SevenNet-0 (machine-learned potential) gives Cs2HgF6 [Fm-3m] a K0 of 11 GPa.

GGA-PBEsol predicts that Mg2GeSe4 [I-42m, No. 121] has a K0 of 28 GPa.

PBEsol0 gives LiAgHgBr4 [I-4, No. 82] a K0 of 13 GPa.

HSE gives Be3Mn4Si3O12Se [P-43n, No. 218] (remark: not the ground state) a K0 of 123 GPa.